First-principles data

[r2SCAN] CoBiO (space group R-3m): magnetic moment = 0.91 μB/atom
[r²SCAN+D3(BJ)] VPtSe2Te2 (space group Cm), up-up-down spin configuration: magnetic moment = 0.06 μB/atom
[PBEsol] VCrPt6 (space group P4/mmm), biaxially strained by +1.5% in the (001) plane: magnetic moment = 0.49 μB/atom
[WC] iron distannide (FeSn2) (space group I4/mcm): magnetic moment = 0.49 μB/atom